Simulation summary

crystal	symmetry	case	theory	result
Sr2IrAuIn4	Amm2	neutral Au vacancy, 32-atom cell, from the pure elements	PBEsol	formation energy E_f 1.57 eV
NbW2MoS8	Pm	free-standing 2D crystal, N = 2 layers	r2SCAN+D3(BJ)	electron work function 6.00 eV